First-principles data

formula; space group; theory; remark; enthalpy of formation [eV atom⁻¹]
CuCd5O6; P31m; PBEsol; -; -0.87
AgHg2InSe2S2; P1; PBEsol; -; -0.31
Mn2Se3; R-3c; PBEsol; -; -0.42
Ca2N; R-3m; r2SCAN+D3(BJ); -; -0.94
V5Pd7; C2/m; PBEsol; -; -0.24
PdSe; P63mc; vdW-DF3-opt2; -; -0.04
Pt6Ti2B; Fm-3m; LDA; doubtful: it includes the strain energy of another functional's geometry; -0.59
Sc2FeGe4Sn2; I4/mmm; PBEsol; -; -0.34
TaK3Se4; I-42m; LDA; -; -1.04
ordered Ba0.25Sr0.5Ca0.25MgCoGe2; I4/mmm; MACE-MPA-0 (machine-learned potential); -; -0.19
W2CoNiSi2; R-3m; RPA@r2SCAN; -; 0.29
Ag2Ge3; P63/mmc; PET-OMAD-S (machine-learned potential); -; 0.23
SnAu3; Fm-3m; HSE06; -; -0.01
Pd8PtBa3; R-3m; r²SCAN; -; -0.55
ZnAg2SiTe4; I-42m; MACE-MPA-0 (machine-learned potential); -; -0.19
W3ZrO8; Cm; PBEsol; -; -2.14